Calculated properties

At the PBEsol level, SrLaOs2N4 [P4/mmm] shows a phonon-limited resistivity at 300 K along the best direction of 6.68 μΩ cm, a ratio of the highest to the lowest resistivity by direction of 5.56, a phonon-limited resistivity at 77 K by Ziman's formula of 1.22 μΩ cm, a rise of the phonon-limited resistivity with temperature at 300 K of 0.426 % per K, a Drude lifetime of the electrons at 300 K of 13.7 fs and a plasma energy in PBEsol of 6.23 eV.

At the r²SCAN level, Ru3B4 [P6_3/mmc] shows a phonon-limited resistivity at 300 K along the best direction of 5.05 μΩ cm, a ratio of the highest to the lowest resistivity by direction of 2.27, a phonon-limited resistivity at 77 K by Ziman's formula in r2SCAN of 0.40 μΩ cm, a rise of the phonon-limited resistivity with temperature at 300 K in r2SCAN of 0.461 % per K, a Drude lifetime of the electrons at 300 K in r2SCAN of 30.0 fs and a plasma energy in r2SCAN of 5.13 eV.

At the PBEsol level, Mg5In [P-3m1] shows a phonon-limited resistivity at 300 K along the best direction of 5.27 μΩ cm, a ratio of the highest to the lowest resistivity by direction of 1.05, a phonon-limited resistivity at 77 K by Ziman's formula of 0.92 μΩ cm, a rise of the phonon-limited resistivity with temperature at 300 K of 0.36 % per K, a Drude lifetime of the electrons at 300 K of 13.9 fs and a plasma energy in PBEsol of 8.05 eV.

According to r²SCAN, PtAu [P4/mmm] has a phonon-limited resistivity at 300 K along the best direction of 5.21 μΩ cm, a ratio of the highest to the lowest resistivity by direction of 1.06, a phonon-limited resistivity at 77 K by Ziman's formula in r2SCAN of 1.13 μΩ cm, a rise of the phonon-limited resistivity with temperature at 300 K in r2SCAN of 0.343 % per K, a Drude lifetime of the electrons at 300 K in r2SCAN of 18.4 fs and a plasma energy in r2SCAN of 7.08 eV.

According to PBEsol, Hf2CS MAX phase has a phonon-limited resistivity at 300 K along the best direction of 10.43 μΩ cm, a ratio of the highest to the lowest resistivity by direction of 1.74, a phonon-limited resistivity at 77 K by Ziman's formula of 1.37 μΩ cm, a rise of the phonon-limited resistivity with temperature at 300 K of 0.42 % per K, a Drude lifetime of the electrons at 300 K of 33.4 fs and a plasma energy in PBEsol of 3.47 eV.

At the PBEsol level, RhCuH2 [R-3m] shows a phonon-limited resistivity at 300 K along the best direction of 12.79 μΩ cm, a ratio of the highest to the lowest resistivity by direction of 1.01, a phonon-limited resistivity at 77 K by Ziman's formula of 1.69 μΩ cm, a rise of the phonon-limited resistivity with temperature at 300 K of 0.49 % per K, a Drude lifetime of the electrons at 300 K of 11.5 fs and a plasma energy in PBEsol of 5.77 eV.

At the PBEsol level, Zr6MoSb2 [P-62m] shows a phonon-limited resistivity at 300 K along the best direction of 55.38 μΩ cm, a ratio of the highest to the lowest resistivity by direction of 2.89, a phonon-limited resistivity at 77 K by Ziman's formula of 16.56 μΩ cm, a rise of the phonon-limited resistivity with temperature at 300 K of 0.356 % per K, a Drude lifetime of the electrons at 300 K of 8.1 fs and a plasma energy in PBEsol of 2.48 eV.

At the PBEsol level, ThAsS [P4/nmm] shows a phonon-limited resistivity at 300 K along the best direction of 12.68 μΩ cm, a ratio of the highest to the lowest resistivity by direction of 8.71, a phonon-limited resistivity at 77 K by Ziman's formula of 3.22 μΩ cm, a rise of the phonon-limited resistivity with temperature at 300 K of 0.35 % per K, a Drude lifetime of the electrons at 300 K of 9.5 fs and a plasma energy in PBEsol of 5.36 eV.

According to PBEsol, TiP [P6_3/mmc] has a phonon-limited resistivity at 300 K along the best direction of 20.28 μΩ cm, a ratio of the highest to the lowest resistivity by direction of 1.75, a phonon-limited resistivity at 77 K by Ziman's formula of 2.67 μΩ cm, a rise of the phonon-limited resistivity with temperature at 300 K of 0.40 % per K, a Drude lifetime of the electrons at 300 K of 11.3 fs and a plasma energy in PBEsol of 3.91 eV.

According to PBEsol, CaOs2P2 [I4/mmm] has a phonon-limited resistivity at 300 K along the best direction of 17.76 μΩ cm, a ratio of the highest to the lowest resistivity by direction of 1.32, a phonon-limited resistivity at 77 K by Ziman's formula of 3.12 μΩ cm, a rise of the phonon-limited resistivity with temperature at 300 K of 0.38 % per K, a Drude lifetime of the electrons at 300 K of 14.3 fs and a plasma energy in PBEsol of 4.01 eV.

At the PBEsol level, TaH2 [P6_3mc] shows a phonon-limited resistivity at 300 K along the best direction of 7.26 μΩ cm, a ratio of the highest to the lowest resistivity by direction of 3.89, a phonon-limited resistivity at 77 K by Ziman's formula of 2.42 μΩ cm, a rise of the phonon-limited resistivity with temperature at 300 K of 0.38 % per K, a Drude lifetime of the electrons at 300 K of 15.0 fs and a plasma energy in PBEsol of 4.77 eV.

According to PBEsol, CaNiCuSi2 [I-4m2] has a phonon-limited resistivity at 300 K along the best direction of 10.61 μΩ cm, a ratio of the highest to the lowest resistivity by direction of 1.35 and a resistivity at 300 K of a square wire 8 nm wide of 20.3 μΩ cm.

According to r²SCAN, BaPdSb [P-6m2] has a phonon-limited resistivity at 300 K along the best direction of 20.37 μΩ cm, a ratio of the highest to the lowest resistivity by direction of 13.77, a phonon-limited resistivity at 77 K by Ziman's formula in r2SCAN of 6.36 μΩ cm, a rise of the phonon-limited resistivity with temperature at 300 K in r2SCAN of 0.34 % per K, a Drude lifetime of the electrons at 300 K in r2SCAN of 9.5 fs and a plasma energy in r2SCAN of 4.17 eV.

At the PBEsol level, Na2TaN2 [P-3m1] shows a phonon-limited resistivity at 300 K along the best direction of 15.57 μΩ cm, a ratio of the highest to the lowest resistivity by direction of 16.50, a phonon-limited resistivity at 77 K by Ziman's formula of 2.99 μΩ cm, a rise of the phonon-limited resistivity with temperature at 300 K of 0.43 % per K, a Drude lifetime of the electrons at 300 K of 23.8 fs and a plasma energy in PBEsol of 3.01 eV.

At the PBEsol level, Ni5Be2H2 [I4/mmm] shows a phonon-limited resistivity at 300 K along the best direction of 4.83 μΩ cm, a ratio of the highest to the lowest resistivity by direction of 1.99, a phonon-limited resistivity at 77 K by Ziman's formula of 0.54 μΩ cm, a rise of the phonon-limited resistivity with temperature at 300 K of 0.473 % per K, a Drude lifetime of the electrons at 300 K of 36.1 fs and a plasma energy in PBEsol of 4.84 eV.

At the PBEsol level, HfZrS [P-6m2] shows a phonon-limited resistivity at 300 K along the best direction of 34.97 μΩ cm, a ratio of the highest to the lowest resistivity by direction of 1.42, a phonon-limited resistivity at 77 K by Ziman's formula of 6.75 μΩ cm, a rise of the phonon-limited resistivity with temperature at 300 K of 0.37 % per K, a Drude lifetime of the electrons at 300 K of 13.2 fs and a plasma energy in PBEsol of 2.91 eV.

According to PBEsol, PbTaSe2 [P-6m2] has a phonon-limited resistivity at 300 K along the best direction of 31.73 μΩ cm, a ratio of the highest to the lowest resistivity by direction of 2.90, a phonon-limited resistivity at 77 K by Ziman's formula of 8.55 μΩ cm, a rise of the phonon-limited resistivity with temperature at 300 K of 0.35 % per K, a Drude lifetime of the electrons at 300 K of 6.4 fs and a plasma energy in PBEsol of 4.35 eV.

At the PBEsol level, HfCuSn [P6_3mc] shows a phonon-limited resistivity at 300 K along the best direction of 16.59 μΩ cm, a ratio of the highest to the lowest resistivity by direction of 3.98, a phonon-limited resistivity at 77 K by Ziman's formula of 6.26 μΩ cm, a rise of the phonon-limited resistivity with temperature at 300 K of 0.35 % per K, a Drude lifetime of the electrons at 300 K of 14.9 fs and a plasma energy in PBEsol of 3.14 eV.

According to r²SCAN, CuTe [R-3m] has a phonon-limited resistivity at 300 K along the best direction of 20.22 μΩ cm, a ratio of the highest to the lowest resistivity by direction of 3.57, a phonon-limited resistivity at 77 K by Ziman's formula in r2SCAN of 5.55 μΩ cm, a rise of the phonon-limited resistivity with temperature at 300 K in r2SCAN of 0.345 % per K, a Drude lifetime of the electrons at 300 K in r2SCAN of 9.5 fs and a plasma energy in r2SCAN of 4.40 eV.

According to PBEsol, PdRhO2 delafossite has a phonon-limited resistivity at 300 K along the best direction of 7.00 μΩ cm, a ratio of the highest to the lowest resistivity by direction of 114.29, a phonon-limited resistivity at 77 K by Ziman's formula of 1.91 μΩ cm, a rise of the phonon-limited resistivity with temperature at 300 K of 0.36 % per K, a Drude lifetime of the electrons at 300 K of 43.0 fs and a plasma energy in PBEsol of 3.30 eV.

At the PBEsol level, NbMnCo2 [Fm-3m] shows a phonon-limited resistivity at 300 K along the best direction of 15.73 μΩ cm, a mean spin polarisation of a current that phonons alone scatter of -28 %, a size of the mean spin polarisation of a current that phonons alone scatter of 28 % and a largest spin polarisation along any direction of a current that phonons alone scatter of 28 %.

According to r²SCAN, Ra3Al2Sn2 [Immm] has a phonon-limited resistivity at 300 K along the best direction of 51.90 μΩ cm.

According to r²SCAN, RbRhP [P4/nmm] has a phonon-limited resistivity at 300 K along the best direction of 16.33 μΩ cm.

At the PBEsol level, YCdPb [I4/mmm] shows a phonon-limited resistivity at 300 K along the best direction of 15.96 μΩ cm, a ratio of the highest to the lowest resistivity by direction of 2.27, a phonon-limited resistivity at 77 K by Ziman's formula of 3.93 μΩ cm, a rise of the phonon-limited resistivity with temperature at 300 K of 0.346 % per K, a Drude lifetime of the electrons at 300 K of 17.2 fs and a plasma energy in PBEsol of 3.81 eV.